Calculated properties

AuAg4Al in Cmmm, (010) surface, 6.3 Å film by r2SCAN => γ<sub>surf</sub> 1.12 J/m^2
(1 1 0)-oriented tetragonal NiMoTi<sub>4</sub> surface in P4/mmm, 4.4 Å film by WC (remark: doubtful: it includes the strain energy of another functional's geometry) => γ<sub>surf</sub> 2.17 J/m^2
(11-20)-oriented trigonal SnHgSe surface in P3m1, 8.3 Å film by r2SCAN => γ<sub>surf</sub> 0.20 J/m^2
(1 0 0)-oriented tetragonal Al<sub>3</sub>CoRu<sub>2</sub> surface in P4/nmm, 8.3 Å film by HSE06 (remark: doubtful: it includes the strain energy of another functional's geometry) => γ<sub>surf</sub> 2.56 J/m^2
(1 1 0)-oriented cubic PtRhFeMg surface in F-43m, 8.6 Å film by HISS (remark: doubtful: it includes the strain energy of another functional's geometry) => γ<sub>surf</sub> 1.71 J/m^2
(11-20)-oriented rhombohedral Al<sub>5</sub>Ni<sub>2</sub>Rh<sub>2</sub>Ir surface in R3m, 4.2 Å film by HSE12s (remark: doubtful: it includes the strain energy of another functional's geometry) => γ<sub>surf</sub> 2.02 J/m^2
(0 0 1)-oriented monoclinic Rh<sub>6</sub>IrFe<sub>2</sub> surface in C2/m, 12.9 Å film by r2SCAN+rVV10 (remark: doubtful: it includes the strain energy of another functional's geometry) => γ<sub>surf</sub> 2.59 J/m^2
(1 1 0)-oriented cubic SrNaAs surface in F-43m, 12.6 Å film by optB88-vdW (remark: doubtful: it includes the strain energy of another functional's geometry) => γ<sub>surf</sub> 0.63 J/m^2
Mg2Si in Pnma, (010) surface, 8.3 Å film by r2SCAN => γ<sub>surf</sub> 0.90 J/m^2
(1 0 0)-oriented tetragonal Sn<sub>3</sub>CuBa surface in I4mm, 9.8 Å film by HSE12 (remark: doubtful: it includes the strain energy of another functional's geometry) => γ<sub>surf</sub> 0.50 J/m^2
(0 1 0)-oriented orthorhombic Cu<sub>3</sub>Ba<sub>2</sub>O<sub>5</sub> surface in Immm, 3.9 Å film by BEEF-vdW (remark: doubtful: it includes the strain energy of another functional's geometry) => γ<sub>surf</sub> 0.60 J/m^2
HgZnS2 in Pna21, (010) surface, 11.9 Å film by HSE06 => γ<sub>surf</sub> 0.28 J/m^2
(0 0 1)-oriented tetragonal Al<sub>8</sub>Cr surface in I4/mmm, 3.9 Å film by PET-OMat-S (machine-learned potential) => γ<sub>surf</sub> 1.14 J/m^2
(0 1 0)-oriented monoclinic Bi<sub>2</sub>Te<sub>2</sub>Se surface in P2<sub>1</sub>/m, 4.3 Å film by TM (remark: doubtful: it includes the strain energy of another functional's geometry) => γ<sub>surf</sub> 0.26 J/m^2
ScPd4Au5 in P-1, (001) surface, 6.1 Å film by r2SCAN+SOC (remark: doubtful: it includes the strain energy of another functional's geometry) => γ<sub>surf</sub> 1.37 J/m^2
(0001)-oriented rhombohedral Al<sub>4</sub>Ni<sub>2</sub>Co surface in R-3m, 6.5 Å film by HSE06 (remark: doubtful: it includes the strain energy of another functional's geometry) => γ<sub>surf</sub> 1.83 J/m^2
(0 0 1)-oriented tetragonal CaSr<sub>4</sub>O<sub>5</sub> surface in I4/m, 10.1 Å film by r2SCAN+D3(BJ) => γ<sub>surf</sub> 0.80 J/m^2
(0 1 0)-oriented monoclinic ZnInScSe<sub>3</sub> surface in P2<sub>1</sub>/m, 7.7 Å film by PET-OMat-S (machine-learned potential) => γ<sub>surf</sub> 0.35 J/m^2
(1 0 0)-oriented tetragonal ZnNb<sub>4</sub>Ti<sub>4</sub> surface in I4/mmm, 18.7 Å film by BEEF-vdW (remark: doubtful: it includes the strain energy of another functional's geometry) => γ<sub>surf</sub> 2.16 J/m^2
(1 0 0)-oriented tetragonal Al<sub>2</sub>CuNiLa surface in P4/nmm, 4.2 Å film by PBEsol => γ<sub>surf</sub> 1.33 J/m^2
(1 1 0)-oriented tetragonal PdTi<sub>5</sub> surface in P4/mmm, 6.1 Å film by PET-OMat-S (machine-learned potential) => γ<sub>surf</sub> 1.58 J/m^2
(1 0 0)-oriented tetragonal TiWTa<sub>2</sub>C<sub>4</sub> surface in I-4m2, 4.4 Å film by PBEsol => γ<sub>surf</sub> 1.85 J/m^2
Cd5S3Se2 in Imm2, (010) surface, 10.5 Å film by r2SCAN+D4 (remark: doubtful: it includes the strain energy of another functional's geometry) => γ<sub>surf</sub> 0.46 J/m^2
Co2Al in Cmmm, (100) surface, 6.0 Å film by MEAM (force field) => γ<sub>surf</sub> 2.15 J/m^2
orthorhombic Ag<sub>2</sub>O<sub>3</sub> (silver sesquioxide) in Fdd2, (1 1 0) facet, 8.1 Å film by LDA (remark: doubtful: it includes the strain energy of another functional's geometry) => γ<sub>surf</sub> 1.00 J/m^2
(11-20)-oriented rhombohedral Cu<sub>2</sub>PtRh surface in R3m, 6.6 Å film by r2SCAN+SOC (remark: doubtful: it includes the strain energy of another functional's geometry) => γ<sub>surf</sub> 2.10 J/m^2
(1 0 1)-oriented tetragonal BiSn<sub>2</sub>Ga<sub>2</sub> surface in I4/mmm, 3.8 Å film by LDA (remark: doubtful: it includes the strain energy of another functional's geometry) => γ<sub>surf</sub> 0.62 J/m^2
NbNi2 in P63/mmc, (10-10) surface, 12.3 Å film by HSE03 (remark: doubtful: it includes the strain energy of another functional's geometry) => γ<sub>surf</sub> 2.28 J/m^2
NbMo4 in I4/m, (100) surface, 3.5 Å film by PBEsol => γ<sub>surf</sub> 3.20 J/m^2
La4AuAg2Ga in R-3m, (11-20) surface, 7.9 Å film by r2SCAN => γ<sub>surf</sub> 0.84 J/m^2
Bi2OSF2 in Pmc21, (110) surface, 6.9 Å film by HSE06 (remark: doubtful: it includes the strain energy of another functional's geometry) => γ<sub>surf</sub> 0.24 J/m^2
(1 0 0)-oriented tetragonal CdNa<sub>2</sub>SiSe<sub>4</sub> surface in I-42m, 11.2 Å film by LDA (remark: doubtful: it includes the strain energy of another functional's geometry) => γ<sub>surf</sub> 0.32 J/m^2